Calculated properties

| Formula | Symmetry | Theory | Remark | Energy of formation [eV/atom] |
|---|---|---|---|---|
| C3 Ca1 Mg1 | Pmn2₁ | hybrid DFT (HSE06) | - | 0.02 |
| Cd2 Ge1 Pt2 Si1 | Pmc2₁ | DFT-LDA | doubtful: it includes the strain energy of another functional's geometry | -0.36 |
| Ag1 Au2 Mg2 | P4/mbm | DFT (r2SCAN) | - | -0.42 |
| Hf2 N2 Ti1 | C2/m | hybrid DFT (HSE06) | - | -1.54 |